DFT results

crystal & system & theory & remark & oxygen-17 quadrupolar coupling C_Q [MHz] \\
\hline
amorphous In-Ga-Zn oxide (In:Ga:Zn = 1:3:2) & O atom (bonded to 2 Ga and 1 Zn; 3.00 Å from the defect) at interstitial H (charge -1; as H on metal; nearest metals Ga at 1.5 Å, Zn at 2.5 Å, In at 2.5 Å, Ga at 3.0 Å and Zn at 3.4 Å) & LAK on r²SCAN geometries & such values missed their lab check; a learned potential made the glass; usually not the lowest form at this charge & 4.42 \\